Calculated properties

Calculations on 2Ha-tantalum diselenide (uniaxially strained by +0.8% along [1-100]) with SCAN yield a mean density of states in a window of roughly ±0.2 eV centred on EF of 0.788 states/eV per atom. With HISS, we obtain for SSc2 (#129) a mean density of states in a window of roughly ±0.2 eV centred on EF of 0.510 states/eV per atom. With HSE06 hybrid DFT, we obtain for Heusler Co2SiTi a mean density of states in a window of roughly ±0.2 eV centred on EF of 0.127 states/eV per atom, a spin polarization near the Fermi level of 100 % and a largest single-site spin moment (m_max) of 1.389 μB. With r2SCAN meta-GGA, we obtain for Al3As4B2N (#160) (in the Ga3B2NAs4 lattice) a mean density of states in a window of roughly ±0.2 eV centred on EF of 0.031 states/eV per atom. Calculations on BaMnAs (P4/nmm) (on the lattice of BaMnP) with HSE06 hybrid DFT yield a mean density of states in a window of roughly ±0.2 eV centred on EF of 0.189 states/eV per atom, a spin polarization near the Fermi level of -6.89 % and a largest single-site spin moment (m_max) of 4.211 μB. With r2SCAN meta-GGA, we obtain for chromium gallium carbide (Cr2GaC) (#12) a mean density of states in a window of roughly ±0.2 eV centred on EF of 0.642 states/eV per atom, an average vF of 2.756 10⁵ m/s, a spin polarization near the Fermi level of 48.68 % and a largest single-site spin moment (m_max) of 2.045 μB. With HSE12s, we obtain for AuInZr (#186) a mean density of states in a window of roughly ±0.2 eV centred on EF of 0.236 states/eV per atom. With WC, we obtain for BaRh2O6 (P-31m) (on the lattice of CaRh2O6) a mean density of states in a window of roughly ±0.2 eV centred on EF of 0.573 states/eV per atom.